Crystal, Symmetry, Case, Method, Surface energy [J/m2], measured
beryllium, P63/mmc, (10-11) surface, DFT (r2SCAN), 1.9, "Be (hcp, P63/mmc): mean surface energy = 1 J/m²"
BaAgP, P63/mmc, (10-13) surface, DFT (PBE), 0.6, -
Ti2CdN, P63/mmc, (10-13) surface, DFT (r2SCAN), 1.9, -
Ca2NiPd, Fm-3m, (111) surface, r2SCAN+rVV10, 1.1, -
ZrAu2Zn, Fm-3m, (100) surface, DFT (r2SCAN), 1.7, -
Ac3Mg3Ni2Zn, P-62m, "(11-20) surface, no spin", DFT (r2SCAN), 0.8, -
half-Heusler lanthanum platinum bismuthide, -, (210) surface, DFT (PBE), 0.8, -
Ta9O21(AsO4), I-4, (101) surface, DFT (r2SCAN), 1.1, -
RbYCu2Sb2, P-3m1, "(0001) surface, terminated at a different atomic plane", DFT (r2SCAN), 0.6, -
SrPdBi, Pnma, (101) surface, r2SCAN+rVV10, 0.7, -
BC2N, Amm2, (010) surface, r2SCAN+rVV10, 0.2, -
CsAu5Sn4, P-3m1, "(0001) surface, terminated at a different atomic plane", DFT (PBE), 0.4, -